Calculated properties

Within r2SCAN meta-GGA, Mg2TiRh5B2 (space group P4/mbm) is found to have an intensity reflection coefficient at 450 nm of 51 %, an intensity reflection coefficient at 550 nm of 48 %, an intensity reflection coefficient at 633 nm of 46 % and an intensity reflection coefficient at 650 nm of 46 %.
Within r2SCAN meta-GGA, Ca2Ag9Sn (space group R-3m) is found to have a colour parameter L* of 88, an a* (CIELAB colour) of -1, a yellowness (b*) of 4 and a chroma (C*ab) of 4.
Within r2SCAN+rVV10, Ba3Sb2 (space group P-3m1) is found to have a pressure coefficient of the band gap dE_g/dP of -91.5 meV/GPa, a calculated band gap volume deformation potential of 2.61 eV, a calculated direct band gap deformation potential ∂Eg,dir/∂ln V of 2.76 eV and a bulk modulus (K) of 28.5 GPa.
Sc2HfRh (space group Cmcm) was studied in r2SCAN meta-GGA, where its interband ε2 at 0.5 eV equals 62, its interband ε2 at 0.75 eV equals 47, its interband ε2 at 1 eV equals 36, its interband ε2 at 1.25 eV equals 27, its interband ε2 at 1.5 eV equals 24 and its interband ε2 at 2 eV equals 19.
PbBiS2F (space group P4/nmm) was studied in r2SCAN+rVV10, where its in-plane electron effective mass m*ab equals 0.20 m_0 and its effective electron mass in the c direction equals 28 m_0.
ThPaNi2As2 (space group P-3m1) was studied in r2SCAN meta-GGA, where its interband ε2 at 0.5 eV equals 35, its interband ε2 at 0.75 eV equals 17, its interband ε2 at 1 eV equals 18, its interband ε2 at 1.25 eV equals 20, its interband ε2 at 1.5 eV equals 21 and its interband ε2 at 2 eV equals 18.
Within r2SCAN meta-GGA, Li4Mn3HfS8 (space group R-3m) is found to have a Mn 3d electron count per atom (filled states) of 5.2, a barycentre of the filled part of the Mn 3d band referenced to the Fermi energy of -3.39 eV, a Hf 5d electron count per atom (filled states) of 2.6, a S 3p electron count per atom (filled states) of 5.0 and a barycentre of the filled part of the S 3p band referenced to the Fermi energy of -3.30 eV.
Cu2Cr3TaS8 (space group Pmma) was studied in r2SCAN meta-GGA, where its enthalpy of formation equals -0.96 eV atom⁻¹.
Within HSE06 hybrid DFT, Sr3CoTaO7 (space group Fmm2) is found to have a calculated energy gap of 1.95 eV.
Within r2SCAN meta-GGA, CaRh2Al10 (space group Cmcm) is found to have a nearest-neighbour Rh–Al distance of 2.57 Å, a nearest-neighbour Al–Al distance of 2.66 Å and a nearest-neighbour Ca–Al distance of 3.16 Å.
La3Rh3Ga2 (space group Cmcm) was studied in r2SCAN meta-GGA, where its Ga 4s electron count per atom (filled states) equals 1.1, its barycentre of the filled part of the Ga 4s band referenced to the Fermi energy equals -6.67 eV, its Ga 4p electron count per atom (filled states) equals 1.9 and its barycentre of the filled part of the Ga 4p band referenced to the Fermi energy equals -2.80 eV.
La12Ni6Ge (space group Im-3) was studied in r2SCAN meta-GGA, where its La 5d electron count per atom (filled states) equals 2.3, its barycentre of the filled part of the La 5d band referenced to the Fermi energy equals -1.67 eV, its La 4f electron count per atom (filled states) equals 0.2, its barycentre of the filled part of the La 4f band referenced to the Fermi energy equals -1.47 eV, its Ni 3d electron count per atom (filled states) equals 8.8 and its barycentre of the filled part of the Ni 3d band referenced to the Fermi energy equals -2.15 eV.
Within r2SCAN meta-GGA, La4O4(PO4)Cl (space group Pmn2_1) is found to have a nearest-neighbour P–O distance of 1.54 Å, a nearest-neighbour La–O distance of 2.34 Å and a nearest-neighbour O–Cl distance of 3.03 Å.
Nb2Pt3 (space group Immm) was studied in r2SCAN meta-GGA, where its average Bader charge of Nb equals 1.34 e and its average Bader charge of Pt equals -0.89 e.
Lu3Rh9Sn3Si2 (space group P-62m) was studied in r2SCAN meta-GGA (remark: metallic, and in good metals electrons carry most of the heat), where its B/G equals 2.12, its longitudinal speed of sound equals 5.08 km/s, its transverse acoustic velocity equals 2.73 km/s, its Debye velocity equals 3.05 km/s, its TD equals 357 K and its minimum phonon thermal conductivity equals 0.90 W/m·K.
Y2NiGa3 (space group Cm) was studied in r2SCAN meta-GGA (remark: metallic, and in good metals electrons carry most of the heat), where its B/G equals 1.60, its longitudinal speed of sound equals 5.01 km/s, its transverse acoustic velocity equals 2.92 km/s, its Debye velocity equals 3.24 km/s, its TD equals 361 K and its minimum phonon thermal conductivity equals 0.85 W/m·K.
Within r2SCAN meta-GGA, CaCu2Ga2 (space group I4/mmm) is found to have a density of states at the Fermi level of 0.45 per eV per atom.
C26H30I6N4S2 (space group P-1) was studied in r2SCAN+rVV10, where its enthalpy of formation equals -0.06 eV atom⁻¹.
Within r2SCAN+rVV10, ordered In0.75Ga0.25Te (space group I-42m) is found to have a principal EFG component Vzz at the Ga site of 0.26 ×10²¹ V/m², a (Vxx − Vyy)/Vzz at the Ga site of 0.00, a Ga quadrupolar coupling constant CQ (absolute value) of 1.06 MHz, a highest pure quadrupole resonance frequency of gallium of 0.529 MHz, a principal EFG component Vzz at the Te site of -25.3 ×10²¹ V/m² and a (Vxx − Vyy)/Vzz at the Te site of 0.56.
Within r2SCAN+U, Ba2Mn(AsO4)2 (space group P21/c) is found to have a Bader volume averaged over Ba sites of 25.7 Å3, a Bader volume averaged over Mn sites of 10.4 Å3, a Bader volume averaged over As sites of 7.8 Å3 and a Bader volume averaged over O sites of 16.6 Å3.
Within r2SCAN meta-GGA, Sc4Cu3Au (space group Pmmm) is found to have an interband ε2 at 3 eV of 7.5 and an interband ε2 at 5 eV of 9.4.
Within r2SCAN+rVV10, Rb4Au2BiP (space group Amm2) is found to have an electron density-of-states effective mass of 0.51 m_0, an effective conduction band density of states (300 K) of 9.2e+18 cm^-3, an E_CB2 − E_CB1 of 0.11 eV, a hole effective mass of 1.8 m_0, a hole density-of-states effective mass of 1.7 m_0 and a Nv at 300 K of 5.7e+19 cm^-3.
Within r2SCAN meta-GGA, ScNb2Ru5B2 (space group Cmmm) is found to have an intensity reflection coefficient at 450 nm of 57 %, an intensity reflection coefficient at 550 nm of 56 %, an intensity reflection coefficient at 633 nm of 57 % and an intensity reflection coefficient at 650 nm of 56 %.
MgZr6N (space group P-1) was studied in r2SCAN meta-GGA, where its volume-normalised absorption cross-section of a small spherical particle in water over 400–700 nm equals 17 μm²/μm³ and its volume-normalised absorption cross-section of a small spherical particle in water over 700–1350 nm equals 4.8 μm²/μm³.